DFT (r2SCAN) run on Sr₂Co₄GaSi₃(001) surface [P4mm] (remark: on the Sr side of (001), next to Si and Sr) finished: r²SCAN co-adsorption energy of adjacent H₂ fragments = -0.56 eV
DFT (r2SCAN) run on K4Hf5O12 [P-3m1] finished: shear modulus of elasticity = 66 GPa, elastic modulus (E) = 171 GPa
DFT (r2SCAN) run on TiCo₂B₄(114) surface [Immm], spin polarisation off finished: workfunction = 4.71 eV
the study of a defect in HSE06 (with r²SCAN's lattice and size correction) run on β-Ga2O3 [C2/m], Ni on Ga's site finished: HSE06 donor ionization energy = 3.18 eV, EA − E_VBM of the defect (HSE06) = 1.72 eV, distance of the deepest charge transition level from the closer band edge, calculated with HSE06 = 1.72 eV
DFT (r2SCAN) run on ordered Hf₀.₅Zr₀.₅Zn(110) surface [Fm3̄m] (remark: on (110), with the saddle 0.75 eV below the gas) finished: dissociative adsorption barrier of gas-phase H₂O (r2SCAN) = 0.00 eV
HSE06, as a correction to r²SCAN run on Cu₂CdSiTeS₃(111) surface [Cm] (remark: a learned potential puts a cut that couldn't be used 0.12 J/m² lower) finished: HSE06 electron affinity = 4.00 eV, HSE06 ionization potential of the most stable surface = 5.71 eV
r²SCAN+U run on PtCrSbO6 [P42nm] finished: formation energy = -1.57 eV atom⁻¹
DFT (r2SCAN) run on SrCaN2 [C2/m], (31-1) surface finished: specific surface energy = 0.59 J m⁻²